Q: What does rev-vdW-DF2 give for As1 Ge2 Nb1 Te5 (space group P3m1)?
A: The electronic density of states near the Fermi level (within about 0.2 eV) is 0.517 states/eV per atom.

Q: What does B3LYP give for O4 Si1 Zr1 (space group F-43m) (biaxially strained by -0.5% in the (110) plane)?
A: The calculated E_g (direct) is 6.664 eV.

Task: estimate the PBE result for Be1 Cd3 Se2 Te2 (space group P3m1).
Answer: min. optical phonon freq. at Γ (imag. as negative) 21.68 1/cm

Task: estimate the PBE result for Cr3 Ga2 V3 (space group Pmm2) (under +3.38% shear between [001] and [010]).
Answer: electronic density of states near the Fermi level (within about 0.2 eV) 1.024 states/eV per atom, E(ε) − E(0) 3.114 meV atom⁻¹ and stress in shear 2.347 GPa

Task: estimate the HSE06@PBE result for ordered Cd0.75Zn0.25Se (space group P-43m).
Answer: calculated E_g (direct) 1.595 eV

Q: What does WC give for Co3 Ge1 Si2 Ti3 (space group P-62m) (remark: doubtful: it includes the strain energy of another functional's geometry)?
A: The formation energy per atom is -0.75 eV/atom.

Q: What does rVV10 give for S10 Sn4 Ta1 (space group P-3m1) (-1.6% strain applied along the [1-100] axis)?
A: The volume per atom is 22.7 Å^3/atom.

Task: estimate the GFN1-xTB (tight binding) result for C8 Hf1 Si7 (space group P3m1).
Answer: min. optical phonon freq. at Γ (imag. as negative) 35.30 1/cm

Task: estimate the PET-OMat-S (machine-learned potential) result for Co1 S2 Se2 V2 (space group Cm) (+1% biaxial strain parallel to (001), zero out-of-plane strain).
Answer: E(ε) − E(0) 1.747 meV atom⁻¹ and average in-plane normal stress (+ tensile, − compressive) 1.696 GPa

Task: estimate the PET-OMat-S (machine-learned potential) result for ordered GaP0.8As0.2 (space group R3m).
Answer: shear modulus (VRH average) 47.14 GPa, VRH Young's modulus 116.1 GPa, stiffness matrix element C11 142.3 GPa, stiffness matrix element C12 41.41 GPa, stiffness matrix element C13 32.12 GPa and stiffness matrix element C33 152.9 GPa

Q: What does PET-OMat-S (machine-learned potential) give for Mo2 N3 W1 (space group P-3m1) (+2% strain applied along the [0001] axis)?
A: The volume per atom is 10.2 Å^3/atom.

Task: estimate the r²SCAN result for Cu1 In2 O6 Sn1 (space group P-6m2) (5 GPa) (remark: doubtful: the average over energy may be far from the value at the Fermi level itself, and can even change the other way).
Answer: electronic density of states near the Fermi level (within about 0.2 eV) 0.099 states/eV per atom and spin polarisation near the Fermi level -47.23 %